Simulation summary

In-doped wurtzite AlN with In on 16.7% of cation sites, stress-free, Al40In8N48 SQS supercell, one configuration by DFT (PBEsol) (remark: the same calculation in r2SCAN+rVV10 missed its lab check) → electromechanical coupling kt² 5.9 %
N adatom on free-standing monolayer phosphorene by r2SCAN+rVV10 → most stable charge with Fermi level in mid gap 0.00 e
bare NiAl(110), C atom (bonded to O, and to Ni of the surface) of intact adsorbed CO, coverage 1.08 per nm² by r2SCAN+rVV10 → bond length C-O 1.15 Å, bond length C-Ni (to the surface) 1.75 Å, height above the adsorbate-free surface's top heavy atom 1.8 Å
otherwise H-terminated Si(001)-(2×1) with rebonded SB steps, reaction Si2H6(g) → Si2H5* + H* (dissociative adsorption) at two neighbouring rebonded atoms at a step's foot (bare Ge and bare Ge), 4.73 nm² surface cell by transition-state theory on r2SCAN+rVV10 (remark: this method missed its lab check on barriers) → log10 of the rate constant of crossing the barrier in s⁻¹ (from the adsorbed state, 800 °C) 11.6, log10 of the rate constant of crossing the barrier in s⁻¹ (from the adsorbed state, 1000 °C) 11.6
amorphous InGaZnO4 of low density (4.75 g/cm³), In atom (neighbours O at 2.09, 2.10, 2.12 and 2.40 Å; nearest metal Ga at 3.17 Å; 2.31 Å from the defect) with the most spin in its sphere at an O vacancy (charge +1; the missing O was bonded to 3 In; nearest metals In at 2.2 Å, In at 2.3 Å, In at 3.0 Å, Zn at 3.2 Å and In at 3.7 Å) by LAK on r2SCAN geometries (remark: a learned potential made the glass; this form is never the stable one in HSE06) → net s spin on the atom (in its PAW sphere) 0.064 electrons, net p spin on the atom (in its PAW sphere) 0.031 electrons, net d spin on the atom (in its PAW sphere) 0.006 electrons
Cl-covered Cu(110) at a coverage of 8.4 Cl atoms/nm², starting from the clean surface, 0.72 nm² surface cell by r2SCAN+rVV10 → mean Bader charge (added Cl bonded to 2 Cu) -0.51 e, mean Cl-Cu bond length (added Cl bonded to 2 Cu) 2.259 Å
cyclo[CH2CH2CH2CH2CHCH] adsorbed on Ru/Si-terminated CsCl-type RuSi(110) by r2SCAN+rVV10//rev-vdW-DF2 (remark: the same calculation in rev-vdW-DF2 missed its lab check) → adsorption energy (negative if bound) -1.04 eV, formation energy (against CH4(g) and H2(g)) 4.88 eV
4H-SiC:P (P63mc, 1.56% of Si sites, [P] = 7.6×10²⁰ cm⁻³), ordered array of neutral impurities on quasi-cubic (k) sites, 4 nearest-neighbor C, pure host's r2SCAN lattice, local symmetry 3m, spin-orbit coupling neglected by HSE06 on r2SCAN geometries (remark: not checked against measurements; another form is close in energy, and other methods may prefer it) → dopant scattering potential for electrons (rms matrix element times cell volume, between states 1.18 Å⁻¹ apart and 0.00 eV from the band edge) 22 eV Å³
zinc-blende-type Al0.75Sc0.25N alloyed with Y at a cation fraction of 16.7%, stress-free, Al28Sc12Y8N48 SQS supercell, one configuration by HSE06 on r2SCAN+rVV10 geometries (remark: not checked against measurements) → energy relative to the wurtzite phase 131.4 meV per formula unit
Al3Sc [Pm-3m], free-standing 1.89 nm thick (111) film, 8 atomic layers, with 3.5 O atoms/nm² adsorbed in an ordered layer on the top face by DFT (r2SCAN) → relaxed interlayer spacing (layers 1 and 2 from the top) 2.453 Å, relaxed interlayer spacing (layers 2 and 3 from the top) 2.379 Å, relaxed interlayer spacing (layers 3 and 4 from the top) 2.366 Å
clean buckled-dimer Si(100)-p(2×2), reaction HfCp(NMe2)3 → Hf(C5H5)(NMe2)2* + NMe2* (dissociative adsorption), 1.18 nm² surface cell by r2SCAN+rVV10 (remark: the saddle covers only a later part of the step) → Hf-Si distance at the transition state (a bond that the reaction forms) 2.85 Å, N-Si distance at the transition state (a bond that the reaction forms) 1.81 Å, Hf-N distance at the transition state (a bond that the reaction breaks) 3.06 Å, lower bound on the transition state's imaginary frequency 26 cm-1
nickel monosilicide (NiSi) [Pnma, #62], suspended (100)-oriented film, 0.77 nm in thickness,, 12 atomic planes, both sides ending in Si 0.87 Å above the adjacent Ni plane as cut, ordered H overlayer adsorbed on the upper side at 5.4 atoms nm⁻², current in the [001] direction at 300 K by DFT (r2SCAN) (remark: not checked against measurements) → ballistic conductance per width 4.69 G₀/nm, ballistic conductance per cross-sectional area 0.473 ×10¹⁵ S/m², ratio to the bulk's ballistic conductance per area 0.942, ratio to the bulk's conductivity (at the same constant relaxation time) 0.332, ratio to the clean film's ballistic conductance (along the same crystal direction) 1.18
polar orthorhombic (Pca21) Hf0.5Zr0.5O2 with Al on 6.25% of the cation sites and compensating vacancies on 1.56% of the O sites, (001) film at -1% biaxial strain, one quasi-random Hf15Zr15Al2O63 cell, uniform polarization reversal through the tetragonal structure by DFT (LDA) (remark: the same calculation in r2SCAN+rVV10 missed its lab check; the tetragonal structure is distorted; real films switch at far lower fields) → intrinsic coercive field from the path's steepest slope (forward) 9.4 MV/cm, intrinsic coercive field from the path's steepest slope (backward) 5.6 MV/cm
gaseous HfCl3(OH), name: trichloro(hydroxo)hafnium by binary-encounter-Bethe (BEB) theory on Hartree-Fock orbitals with an ωB97M-V threshold (remark: not checked against measurements; Hartree-Fock's electronic state may differ from DFT's) → electron-impact ionization rate coefficient (Maxwellian electrons, kT = 2 eV) 1.6e-16 m³/s, electron-impact ionization rate coefficient (Maxwellian electrons, kT = 3 eV) 1.9e-15 m³/s, electron-impact ionization rate coefficient (Maxwellian electrons, kT = 5 eV) 1.5e-14 m³/s, electron-impact ionization rate coefficient (Maxwellian electrons, kT = 10 eV) 9.1e-14 m³/s
bare W(110) slab, reaction TaCl5 → TaCl4* + Cl* at a full inhibitor layer of aniline (bound by aniline → C6H6N* + ½ H2; 2.0 per nm²), less one molecule per cell,, 1.48 nm² supercell by rev-vdW-DF2//r2SCAN+rVV10 (remark: not checked against measurements; the inhibitors move aside, over an unknown barrier) → transition-state energy (relative to the separated reactants) -4.37 eV, activation barrier (from the adsorbed state) 0.04 eV, reaction energy (from the separated reactants to the adsorbed products) -4.38 eV
Ta4N5 [I4/m, #87], Ag dopant on a N site, energetically preferred site among the inequivalent ones by PBEsol on r2SCAN geometries (remark: not checked against measurements) → solution energy (against bulk Ag and N2) 4.90 eV
hafnium oxide (HfO2) [P21/c, #14], mode I cleavage on (010), baddeleyite form, cell edges a < b < c, 100° between a and c, bulk layer spacing 0.08 Å at the cut, each face ending in oxygen by r2SCAN+rVV10 on r2SCAN geometries (remark: not checked against measurements) → rigid work of separation (both faces together, unrelaxed) 6.85 J/m², peak traction (in rigid separation, estimated at r2SCAN's peak opening) 48.5 GPa
Ru(EtCp)2 adsorbed on fluorinated α-Al2O3(0001), with 15.3 bridging F per nm², coverage 0.73 per nm², intact by r2SCAN+rVV10 → net Bader charge on the adsorbate 0.03 e, vacuum level shift on adsorption 0.05 eV
zinc-blende aluminum arsenide [F-43m, #216], B dopant on an Al site, neutral, defect concentration 1 × 10²⁰ cm⁻³ by r2SCAN + T-matrix and Boltzmann transport (remark: this method missed its lab check) → lattice thermal conductivity at 300 K (with only the defect's mass change) 90.1 W/(m K), lattice thermal conductivity at 300 K (with only the defect's force-constant change) 59.5 W/(m K)
amorphous Si36N22C28H54 (SiCN:H, [H] = 39 at.%), reaction Si-C + H2S → Si-SH + H-C of one molecule with one Si-C bond, one typical bond, r = 1.9 Å, θ(Si–C–X) = 104°/110°/121°, nearest neighbors of attacked Si: 1 N and 3 C, of leaving C: 1 H and 3 Si by r2SCAN on r2SCAN+rVV10 geometries (remark: not checked against measurements; the glass is a bond-switching model) → energy of the molecule beside the bond before it reacts (relative to the free gas and the empty glass) 1.27 eV
clean TiN(100), ordered monolayer of the phosphonic acid C8H19O3P (R-PO(OH)2 → RPO3H* + ½ H2, R = octyl), Γ = 3.2 molecules nm⁻², 2/cell by BEEF-vdW on rev-vdW-DF2 geometries (remark: this kind of calculation missed its lab check; such changes were mostly too negative) → change in work function on coating 0.43 eV
wurtzite beryllium oxide, Ta dopant on a Be site by hybrid DFT (HSE06) → emission width at 300 K (electron capture at charge +2) 0.85 eV
V_O with 2 added H near the a-HfO2/a-InGaZn4O7 interface, in the amorphous InGaZn4O7, 1.8 Å away from interface 1 by hybrid DFT (HSE06) (remark: one site in one model; a lower structure may be missing; its depth differs with its charge; not checked against measurements) → binding energy (positive if bound) relative to 2 free H atoms (charge +2 before and after) 4.77 eV
Ta(CH3O)_ads → Ta_ads + CH3O_ads step on the Al-terminated Al3Ta(110) surface by rev-vdW-DF2 → Ta-O distance in the transition state (breaking bond) 2.81 Å, magnitude of the transition state's imaginary frequency (rigid slab) 160 cm-1, net Bader charge on the adsorbate in the transition state -1.25 e, zero-point correction to the forward barrier -0.02 eV